Crystal  Space group  Theory  Remark  Magnetic moment [μB/atom]
BaNb2O6  Pbam  r²SCANh  -  0.00
LaWB4  Cmmm  r²SCAN+rVV10  -  0.00
Pt$_3$La$_3$Ba$_2$  P6$_3$/mcm, #193  r²SCAN+rVV10  -  0.00
CoSi4  P4/mmm  DFT-PBEsol  -  0.00
Bi2Mg7NiO11  Aem2  r²SCAN+U  -  0.00
CaYAlO4  Pnma  DFT-r2SCAN  -  0.00
CdGe$_{11}$Se$_{12}$  Pmc2$_1$, #26  r²SCAN+rVV10  -  0.00
IrTe2  P-3m1  DFT-PBEsol  -  0.00
B3ON2F  P21  r²SCAN+rVV10  -  0.00
Pr4NiSb4  P-4m2  DFT-r2SCAN  4f moments left out  0.00
Cr$_3$Te$_2$Se$_2$  C2/m, #12  DFT-r2SCAN  -  1.43
AlCuCa  Imma, #74  DFT-r2SCAN  -  0.00
Zn$_2$Ni$_3$B  P4$_1$32, #213  DFT-r2SCAN  -  0.00
Th$_4$CaN$_4$  P2/m, #10  DFT-r2SCAN  the magnetic order is undecided  0.06
praseodymium disilicate  P$\bar{1}$, #2  DFT-HSE06  4f moments left out  0.00
B$_9$C$_3$N$_8$  Pm, #6  DFT-r2SCAN  -  0.00